Computed values

Q: What does HSEsol give for SrGaSn (P63/mmc)?
A: The theoretical E_g is 0.00 eV.